Calculated properties

Calculations on PtCo₂Al₆ [#123] (under 6 GPa pressure) with PBE yield an average DOS within approximately ±0.2 eV of the Fermi level of 0.493 states/eV per atom.
Calculations on ZnS [#186] (ε_biax = -0.8% in the (0001) plane) with PET-MAD-S 1.6+D3(BJ) (machine-learned potential) yield an energy relative to the unstrained structure of 1.230 meV/atom and a direction-averaged in-plane stress σip (positive for tension) of -1.292 GPa.
With PET-OMAD-S (machine-learned potential), we obtain for Cu4S2SeTe [R3m] a lowest optical-branch frequency at the BZ center (negative for an imaginary mode) of 34.15 cm-1.
With PBEsol, we obtain for HfMoFe₂Sb₂ [#160] a volume per atom of 17 Å³/atom.
Calculations on HfNbO₄ [#115] with PBEsol yield an average DOS within approximately ±0.2 eV of the Fermi level of 0.653 states/eV per atom.
With PBEsol, we obtain for an isolated sheet of ordered CrI₀.₅Br₂.₅ an a of 6.324 angstrom, a lattice parameter b of 11.16 angstrom, a ⟨dNN⟩ of 2.503 angstrom, a thickness between the outermost atoms of 3.034 angstrom, a distance from chromium to the closest atom in its first coordination shell of 2.477 angstrom and a longest Cr bond length in the first coordination shell of 2.668 angstrom.
With PBEsol, we obtain for Ba₄Co₂P₃Cl₃ [#12] a volume per atom of 28 Å³/atom.
With r2SCAN, we obtain for Pd₅NiTe₆ [#164] an average DOS within approximately ±0.4 eV of the Fermi level of 0.551 states/eV per atom.
Calculations on TaWMo₂P₄ [#38] (ε_biax = -1% in the (001) plane) with r2SCAN yield an a of 3.220 angstrom, a lattice parameter b of 6.373 angstrom, a cell parameter along the c axis of 11.39 angstrom, a mass per unit volume of 9.673 g/cm3, a ⟨dNN⟩ of 2.452 angstrom and a distance from phosphorus to the closest atom in its first coordination shell of 2.444 angstrom.
With HSE06, we obtain for ReMoSSe3 [P3m1] a calculated Eg of 0.0 eV.
With LAK, we obtain for BaCrSb2 [I4/mmm] (at 2 GPa) a magnetic moment per atom of 0.0 μB per atom.
Calculations on HfSi₅C₃Ge₃ [#156] with PBE yield an average DOS within approximately ±0.4 eV of the Fermi level of 0.287 states/eV per atom.
Calculations on BeCdZnSe₃ [#156] with PBEsol yield a lowest optical-branch frequency at the BZ center (negative for an imaginary mode) of 37.20 cm-1.
With PBEsol, we obtain for TaNbN2 [Imm2] a volume per atom of 11 Å³/atom.
Calculations on ordered GaP₀.₈₇₅As₀.₁₂₅ [#8] (cell parameters taken from In₈P₇As) with r2SCAN yield a calculated minimum direct energy gap of 0.208 eV.
Calculations on CdSc₂S₄ thiospinel with PET-OMat-S (machine-learned potential) yield a heat of formation of -1.6 eV per atom.
Calculations on ordered PbZr₀.₅Ti₀.₅O₃ [#160] (-1% [0001] uniaxial strain) with PBEsol yield a directionally averaged hole effective mass (harmonic mean) of 0.591 m₀, an energy relative to the unstrained structure of 0.797 meV/atom and a uniaxial stress σ (positive in tension) of -1.662 GPa.
Calculations on NaBiTi2O6 [I-42m] with LDA (remark: doubtful) yield a directionally averaged hole effective mass (harmonic mean) of 1.982 m₀.
With SevenNet-l3i5 (machine-learned potential), we obtain for KLaSn₂O₆ [#123] a lowest optical-branch frequency at the BZ center (negative for an imaginary mode) of 38.60 cm-1.
With PBE+D3(BJ), we obtain for ordered GaTe₀.₁₂₅Se₀.₈₇₅ [#156] a volume per atom of 25 Å³/atom.
Calculations on ordered In₀.₇₅Ga₀.₂₅Se₀.₅S₀.₅ [#156] (ε_biax = -1.5% in the (0001) plane) with r²SCAN+D3(BJ) yield a CBM effective mass of 0.16 m₀.
With PBEsol, we obtain for NaTiNBr [#160] (ε_biax = +1.5% in the (0001) plane) an a of 3.359 angstrom, a cell parameter along the c axis of 19.87 angstrom, a mass per unit volume of 4.226 g/cm3, a ⟨dNN⟩ of 2.376 angstrom, a distance from nitrogen to the closest atom in its first coordination shell of 2.047 angstrom and a longest N bond length in the first coordination shell of 2.047 angstrom.
With HSE03, we obtain for BiSbSeTe₂ [#12] (ordered, space group C2/m, 67% unlike pairs) (remark: doubtful: the step to a band edge, which was taken from another method's bands, may not hold here) a calculated Eg of 0.0 eV.
Calculations on MoGeSi [#107] (ε_biax = +0.75% in the (001) plane) with PBEsol yield an energy relative to the unstrained structure of 2.079 meV/atom and a direction-averaged in-plane stress σip (positive for tension) of 3.245 GPa.